r²SCAN run on a-InGaZnO4 at a low density of 5.53 g/cm³, O atom (bonded to 4 In; 3.97 Å from the defect) at interstitial H (charge +1; as a hydroxyl; nearest metals Ga at 2.4 Å, In at 2.7 Å, Ga at 2.8 Å, Zn at 2.9 Å and In at 3.5 Å) (remark: such values missed their lab check; a learned potential made the glass) finished: ¹⁷O quadrupolar coupling constant C_Q = 2.15 MHz, EFG asymmetry parameter η = 0.42
r²SCAN run on amorphous mixed oxide of indium, gallium and zinc in the atomic proportions 1:1:2, O atom (bonded to 1 In and 2 Ga; 3.35 Å from the defect) at an O vacancy (charge +2; the missing O was bonded to 1 In, 1 Ga and 2 Zn; nearest metals Zn at 2.4 Å, Zn at 2.4 Å, Ga at 2.6 Å, Zn at 3.3 Å and Ga at 3.4 Å) (remark: such values missed their lab check; a learned potential made the glass; includes a lasting rearrangement of the glass) finished: ¹⁷O quadrupolar coupling constant C_Q = 4.86 MHz, EFG asymmetry parameter η = 0.39